Calculated properties

| Crystal | Symmetry | Theory | Calculated Eg^dir (with SOC) [eV] |
|---|---|---|---|
| InRa₂O₃Br | #129 | r2SCAN | 2.32 |
| Cd₂TlCs₃Br₈ | #164 | r2SCAN+rVV10 | 3.49 |
| K6YbBr8 | Fm-3m | r2SCAN+rVV10 | 0.11 |
| Rb5AuH4 | C2/m | r2SCAN+rVV10 | 2.58 |
| LaTlNa₂I₆ | #146 | r2SCAN+rVV10 | 2.94 |
| CeNa₂TeO₆ | #148 | r2SCAN | 2.19 |
| CsCaBiF6 | Imma | r2SCAN | 3.89 |
| LuKCs₂Sb₂ | #72 | r2SCAN+rVV10 | 1.63 |
| PbCs₄O₄ | #14 | r2SCAN+rVV10 | 2.42 |
| Sn₂CaRb₃Cl₉ | #164 | r2SCAN+rVV10 | 2.43 |
| K3Hg(NO2)4(NO3) | Pnma | r2SCAN | 2.88 |
| ordered K₁.₅Na₀.₅TeO₄ | #164 | r2SCAN | 3.31 |
| PaTlOS₂ | #123 | r2SCAN | 1.36 |
| Rb2TlNpO6 | I4/mmm | r2SCAN | 0.99 |
| Rb2Li2HfS4 | C2/m | r2SCAN | 1.87 |
| ReHgO₄Cl | #12 | r2SCAN+rVV10 | 3.41 |
| C₄H₁₄Cl₄HgN₂ | #14 | r2SCAN+rVV10 | 2.64 |
| Bi2Sn2O7 | Cc | r2SCAN | 2.73 |
| C₉H₆AuClN₃PS₃ | #2 | r2SCAN+rVV10 | 3.12 |
| Ac₅KS₈ | #82 | r2SCAN+rVV10 | 2.61 |
| SnZnLi₂O₄ | #7 | r2SCAN | 2.55 |
| Rb₆H₂I₃Br | #12 | r2SCAN+rVV10 | 4.05 |
| Ba₂Te₂S₅ | #2 | r2SCAN+rVV10 | 0.96 |
| UBa₂K₂S₆ | #12 | r2SCAN+rVV10 | 1.07 |
| InBiNa₂I₆ | #146 | r2SCAN+rVV10 | 0.75 |
| Tl₂SeBr₆ | #14 | r2SCAN+rVV10 | 1.98 |
| PbCa₅Se₆ | #12 | r2SCAN+rVV10 | 2.94 |
| GaCdSbS | #160 | r2SCAN+rVV10 | 0.32 |
| Bi₂CaSr₃O₉ | #2 | r2SCAN | 1.51 |
| ordered NaI₀.₂Br₀.₈ | #139 | r2SCAN+rVV10 | 4.26 |
| TlAcTa2O7 | P4/mmm | r2SCAN | 2.96 |
| Hg₂NaIO₆ | #148 | r2SCAN | 0.98 |